Q: What does r²SCAN give for AgCuAl2Se4 (I-42m)?
A: The bulk modulus B is 66 GPa.

Task: estimate the r²SCAN result for Sr3LaAl3TaO12 (Amm2).
Answer: Sr 4d projected DOS at the Fermi level (states/eV per Sr atom) 0.035, La 5d projected DOS at the Fermi level (states/eV per La atom) 0.048, La 4f projected DOS at the Fermi level (states/eV per La atom) 0.032, Al 3p projected DOS at the Fermi level (states/eV per Al atom) 0.006, Ta 5d projected DOS at the Fermi level (states/eV per Ta atom) 0.006 and O 2p projected DOS at the Fermi level (states/eV per O atom) 0.41

Q: What does r²SCAN give for Au5Si2Bi2 (P-1)?
A: The interband ε2 at 0.5 eV is 59, the interband ε2 at 0.75 eV is 47, the interband ε2 at 1 eV is 44, the interband ε2 at 1.25 eV is 42, the interband ε2 at 1.5 eV is 37 and the interband ε2 at 2 eV is 25.

Q: What does r²SCAN give for LaHoPdSe3 (P21/m)?
A: The mean Bader charge on lanthanum atoms is 1.79 e, the mean Bader charge on holmium atoms is 1.84 e, the mean Bader charge on palladium atoms is -0.27 e and the mean Bader charge on selenium atoms is -1.12 e.

Q: What does r²SCAN give for CaMgPd2Al2 (P-3m1)?
A: The dNN(Pd–Al) is 2.54 Å, the dNN(Mg–Pd) is 2.84 Å and the dNN(Ca–Al) is 3.32 Å.

Q: What does r²SCAN give for BaPt6B2 (P6/mmm)?
A: The D(EF) is 0.27 per eV per atom.

Q: What does r²SCAN give for Na3MnCr3Se8 (R-3m)?
A: The average Bader volume of Na is 9.6 Å³, the average Bader volume of Mn is 10.6 Å³, the average Bader volume of Cr is 10.7 Å³ and the average Bader volume of Se is 31.8 Å³.

Q: What does r²SCAN give for Rh2Zn2Ga (P4/mbm)?
A: The interband ε2 at 3 eV is 13 and the interband ε2 at 5 eV is 10.

Q: What does r²SCAN give for Mg3In2Sn (Cmmm)?
A: The occupation n_5s per In atom is 1.6, the occupied In 5s band center relative to the Fermi level is -5.28 eV, the occupation n_5p per In atom is 2.7, the occupied In 5p band center relative to the Fermi level is -3.04 eV, the occupation n_5s per Sn atom is 1.8 and the occupied Sn 5s band center relative to the Fermi level is -7.24 eV.

Task: estimate the r2SCAN+U result for Ba2CoSbO6 (I4/mmm).
Answer: bulk modulus B 131 GPa

Task: estimate the HSE06 result for Sr5Bi2OS (P4/mmm).
Answer: calculated lowest direct bandgap 1.47 eV, calculated band gap with SOC 0.90 eV and calculated Eg^dir (with SOC) 0.90 eV

Q: What does r²SCAN give for SrRh4Si3 (P4/mmm)?
A: The EFG tensor eigenvalue Vzz for Sr is -6.49 ×10²¹ V/m², the Sr-site field-gradient asymmetry parameter is 0.00, the magnitude of the Sr quadrupole coupling constant is 47.9 MHz, the highest zero-field quadrupole resonance frequency of the Sr nuclei is 7.98 MHz, the EFG tensor eigenvalue Vzz for Rh is -1.76 ×10²¹ V/m² and the Rh-site field-gradient asymmetry parameter is 0.09.

Q: What does r²SCAN give for Na2Ti2As2O (I4/mmm)?
A: The cell volume per atom is 18 Å³/atom.

Task: estimate the r2SCAN+rVV10 result for C14H9NOS (P21).
Answer: magnitude of the N quadrupole coupling constant 4.07 MHz, highest zero-field quadrupole resonance frequency of the N nuclei 3.14 MHz, EFG tensor eigenvalue Vzz for S 18.1 ×10²¹ V/m², S-site field-gradient asymmetry parameter 0.98, magnitude of the S quadrupole coupling constant 30.4 MHz and highest zero-field quadrupole resonance frequency of the S nuclei 17.5 MHz

Task: estimate the r²SCAN result for ZrFe4Au (F-43m).
Answer: EFG tensor eigenvalue Vzz for Zr 0.00 ×10²¹ V/m², EFG tensor eigenvalue Vzz for Fe -6.51 ×10²¹ V/m², Fe-site field-gradient asymmetry parameter 0.00 and EFG tensor eigenvalue Vzz for Au 0.00 ×10²¹ V/m²

Q: What does r²SCAN give for FeCoPd4 (C2/m)?
A: The Fe 3d projected DOS at the Fermi level (states/eV per Fe atom) is 0.51, the Co 3d projected DOS at the Fermi level (states/eV per Co atom) is 0.68 and the Pd 4d projected DOS at the Fermi level (states/eV per Pd atom) is 0.26.